Simulation summary

crystal; symmetry; method; formation energy from the elements [eV per atom]
V2ZnN; R-3m, rhombohedral; r2SCAN; -0.7